Simulation summary

Q: What does PBEsol on r2SCAN+rVV10 geometries give for the 8-formula-unit SrTiO₃ perovskite supercell with 1 Hf substituted for Ti (stress-free, space group R3, pseudocubic axes a ≤ b ≤ c) (remark: this method missed its lab check)?
A: The clamped-ion permittivity ε∞,a is 5.81, the clamped-ion permittivity along the b axis is 5.81 and the optical-frequency dielectric constant for E ∥ c is 5.81.

Task: estimate the RPBE//rev-vdW-DF2 result for the elementary step CH₃CH₂CHC* + * → CH₃CHCHC* + H* on CoSi₂(111) with Si termination (remark: not checked against measurements).
Answer: reaction energy with each species adsorbed separately 0.28 eV

Task: estimate the HSE06 hybrid DFT result for Sc on W's site in free-standing monolayer 2H-WS2 (remark: such values missed their lab check).
Answer: ε(+/0) − Ev -0.04 eV, Ec − ε(+/0) 2.40 eV, charge-state transition energy E(+1/0) on the absolute vacuum scale -6.16 eV, ε(0/-) − Ev 0.99 eV, Ec − ε(0/-) 1.37 eV and charge-state transition energy E(0/-1) on the absolute vacuum scale -5.12 eV

Q: What does HSE06 hybrid DFT give for an oxygen divacancy (Va_{O}–Va_{O}) in hexagonal La₂O₃ (charge -3, spin 3/2, on the O site with 4 La at a mean 2.39 Å and the O site with 4 La at a mean 2.39 Å, about C2h symmetry, nucleus: O with 6 La at 2.66 to 2.77 Å, 2.77 Å from the atom with the most spin, mean of 2 alike) (remark: the ground state is unsure)?
A: The oxygen-17 hyperfine interaction tensor eigenvalue closest to zero is -1.01 MHz, the ¹⁷O HFC principal value Aii (second largest in magnitude) is -1.09 MHz, the largest-magnitude principal value of the ¹⁷O hyperfine tensor is -1.92 MHz and the core contribution to the ¹⁷O Fermi contact term is 0.11 MHz.

Task: estimate the r2SCAN+rVV10 result for one CH4 molecule in low-k organosilicate glass (SiCOH) with a 1:3 CH3:Si ratio (Si₃₀C₁₀O₅₅H₃₀ supercell) (saddle-point configuration at the limiting constriction of one cell, centered 1.27 Å from the nearest atom of the unperturbed glass matrix, minimum contact distance 2.01 Å (H to H)) (remark: the glass is a bond-switching model).
Answer: highest harmonic normal-mode frequency of the gas species with the glass network fixed 3180 cm-1, 2nd highest guest harmonic frequency in the frozen-host approximation 3170 cm-1, 3rd highest harmonic frequency of the guest (host atoms fixed) 3140 cm-1, 4th highest harmonic eigenfrequency of the guest with the glass immobilised 3030 cm-1, 5th highest harmonic eigenfrequency of the guest with the glass immobilised 1550 cm-1 and 6th highest harmonic eigenfrequency of the guest with the glass immobilised 1540 cm-1

Q: What does HSE06 ΔSCF on r2SCAN+rVV10 geometries give for a surface Mg atom (bonded to 5 O; 2.2 Å below the adsorbate-free surface's top heavy atom) beside intact adsorbed ZrCl4 on clean MgO(100) slab (areal coverage of 0.71 per square nanometer) (remark: its lab check passed, but had no case like this; a bond of the surface opens)?
A: The Mg 2p3/2 binding energy shift relative to the substrate peak is 0.49 eV.

Task: estimate the r2SCAN-D4//ωB97X-D3(BJ) result for gaseous GeH2(NMe3) (name: dihydrido(trimethylamine)germanium) (remark: not checked against measurements).
Answer: vertical ionization potential 7.47 eV, first adiabatic ionization energy 6.87 eV, adiabatic electron affinity (anion is a weakly bound complex of fragments) 0.21 eV and VDE (anion optimizes to a loose complex of fragments) 1.48 eV

Task: estimate the rev-vdW-DF2 result for the band of the antisymmetric C-H stretch of CH3 bonded to O (one mode per cell) at the reacting site after the step O-H* + Hf(MeCp)2Me(OMe) → O-Hf(MeCp)2(OMe)* + CH4 on (0001)-oriented α-Al₂O₃ with a hydroxylated surface (15.3 bridging OH sites/nm²) (1.4 nm² per periodic cell) (remark: such values missed their lab check in r2SCAN+rVV10; the product may have lower forms).
Answer: harmonic frequency ω 2961 cm-1

Task: estimate the HSE06 hybrid DFT result for interstitial N in WO3 (P21/c).
Answer: nearest-neighbour N–O distance, charge state +3 1.23 Å, nearest-neighbour N–O distance, charge state +1 1.17 Å and nearest-neighbour N–O distance, charge state 0 1.26 Å

Q: What does scalar-relativistic Hartree-Fock give for the isolated neutral O–Hg diatomic system (lowest-energy electronic solution found, vs. two non-interacting atoms) (remark: not checked against measurements)?
A: The pair interaction energy at an interatomic distance of 0.2 Å is 10008.1 eV, the pair interaction energy at an interatomic distance of 0.25 Å is 6210.4 eV, the pair interaction energy at an interatomic distance of 0.3 Å is 4016.2 eV, the pair interaction energy at an interatomic distance of 0.35 Å is 2695.4 eV, the pair interaction energy at an interatomic distance of 0.4 Å is 1882.1 eV and the pair interaction energy at an interatomic distance of 0.45 Å is 1354.1 eV.

Task: estimate the transition-state theory on optB88-vdW//r2SCAN+rVV10 (no better than guessing on published processes) result for the initial uptake of bis(2,4-dimethylpentadienyl)ruthenium with no inhibitor on Mo(110) (clean) vs. a-SiO₂ (4.1 OH nm⁻²) (gas-phase precursor at a pressure of 10 Pa) (remark: r2SCAN+rVV10 missed its lab check on sticking probabilities; first steps on ideal surfaces, not a film's selectivity; one patch of a glass that a learned potential made; the slab has a lower form; this approach missed its lab check on selectivity; uptake on Mo(110) may be too high; uptake on SiO2 is rough).
Answer: log10 of the uptake rate ratio of Mo(110) to SiO₂ at 250 °C 4.6 and log10 of the uptake rate ratio of Mo(110) to SiO₂ at 350 °C 4.3

Task: estimate the HSE06 hybrid DFT result for Ni replacing Si (Ni_{Si}) in zinc-blende SiGe (F-43m, #216) (chemically ordered alloy, total spin moment of 1 μ_B in the -1 charge state and 2 μ_B in the -2 charge state) (remark: the spin is unsure; such energies were too low in their lab check).
Answer: vertical emission energy for recombination of a conduction band electron with the defect in charge state -1 0.31 eV, vertical photoionization energy for electron emission from charge state -2 0.53 eV, Eem^vert (h⁺ capture, initial q = -2) 0.56 eV and vertical photoionization energy for hole emission from charge state -1 0.78 eV

Task: estimate the PBE0-D3(BJ)//ωB97X-D3(BJ) result for the gas-phase dissociative electron attachment e⁻ + iPrOH → CH3CH(CH2)OH⁻ + H (parent molecule: isopropanol) (remark: not checked against measurements).
Answer: thermochemical threshold at 0 K 3.69 eV

Task: estimate the r2SCAN-D4//ωB97X-D3(BJ) result for the dissociation of an isolated HfCl₂(NH₃) molecule into HfCl(NH₃) and Cl⁻ upon capture of a free electron (remark: not checked against measurements).
Answer: thermochemical threshold at 0 K 1.58 eV

Q: What does HSE06 on r2SCAN geometries give for an O atom (bonded to 1 In, 1 Ga and 2 Zn at 1.87 to 2.17 Å) in amorphous In-Ga-Zn-O (In:Ga:Zn = 2:1:1) (quenched structure 1, no defects) (remark: such values missed their lab check; a learned potential made the glass)?
A: The ¹⁷O C_Q is 3.32 MHz.

Q: What does binary-encounter-Bethe (BEB) theory on Hartree-Fock orbitals with an ωB97M-V threshold give for gaseous CF3CH2 (name: 2,2,2-trifluoroethyl radical)?
A: The maximum total ionisation cross section by electron impact is 6.44 Å².

Task: estimate the r2SCAN+rVV10 result for Sc-substituted wurtzite AlN (25% cation-site substitution) ((0001) film, -2% biaxial strain, one Al₃₆Sc₁₂N₄₈ SQS).
Answer: Al effective coordination number 4.0, average length of bonds to Al 1.886 Å, Sc effective coordination number 4.0, average length of bonds to Sc 2.054 Å, N effective coordination number 3.8 and average length of bonds to N 1.914 Å

Q: What does r2SCAN meta-GGA give for slip by 1/2[1-10] on (111) in GaAs (F-43m) (in the shuffle set, under 2% compressive biaxial strain in the plane) (remark: not checked against measurements)?
A: The unstable stacking-fault energy, also relaxed sideways is 1210 mJ/m² and the fraction of the full slip at which the generalized stacking fault energy peaks, also relaxed laterally is 0.5.

Task: estimate the r2SCAN on HSE06 geometries result for the As–O complex (As_{Si}–Oᵢ) in alpha-quartz SiO₂ (P3₂21, #154) (charge 0, spin 1/2, about C1 symmetry, nucleus: O with 1 Si at 1.62 Å and 1 As at 1.78 Å, 2.2 Å from the atom with the most spin).
Answer: e²qQ/h for ¹⁷O -6.01 MHz and net unpaired spin inside the atomic Voronoi polyhedron 0.181 electrons

Task: estimate the r2SCAN meta-GGA result for calcium and hafnium co-doped zinc blende AlN, 16.7 at.% Ca and 16.7 at.% Hf on the cation sublattice (no applied stress, one SQS realization with cell contents Al₃₂Ca₈Hf₈N₄₈) (remark: not checked against measurements).
Answer: unit-cell parameter a 4.604 Å

Task: estimate the RPBE result for Cu at the coincidence interface of Mo(110) with bcc Ta(110) (one solute atom per 0.63 nm², matched at 9:8 surface cells, rotated by 19.5°, Ta strained by 1.1% and 1.1%) (remark: not checked against measurements; an idealized interface, with no sites tried inside the Ta; an atom of the conductor has entered the other material).
Answer: impurity segregation energy from substitutional solution in bulk molybdenum, energetically most favourable site (negative if bound) -0.71 eV

Task: estimate the CCSD(T)//ωB97X-D3(BJ) result for gaseous ZnO (name: zinc monoxide) (remark: not checked against measurements; not a one-electron transition, so may not be a spectrum's first strong band; the neutral has a lower form).
Answer: vertical ionization potential 8.85 eV

Task: estimate the HSE06-D3(BJ)//r2SCAN+rVV10 result for the etch step (*O)(*Si)(*SiF)SiF + HF(g) → (*O)(*SiF)SiF2 + *SiH (HF breaking the Si-Si back bond; O inserted in one of its back bonds) on fluorine-passivated Si(100)-2×1 surface with one fluorine atom on each dimer atom (A_cell = 1.18 nm²) (remark: r2SCAN+rVV10 missed its lab check on barriers).
Answer: forward barrier from the adsorbed state 1.60 eV, E(TS) − E(separated reactants) 1.24 eV and ΔE‡_rev 2.50 eV

Task: estimate the rev-vdW-DF2 result for Si₂H₆* → 2 SiH₃* on O-precovered Mo(110) (8.0 O/nm²) (slab cell with a surface area of 1.12 nm²) (remark: this method missed its lab check on clean surfaces' barriers; the layer rearranges into a higher form than its reference, and a lower one may exist; an adsorbed state may be short-lived).
Answer: reverse activation barrier from the separately adsorbed products 0.94 eV